Computed values

## ScGaO3 (space group No. 12)
DFT-HSE06 results
calculated band gap: 5.80 eV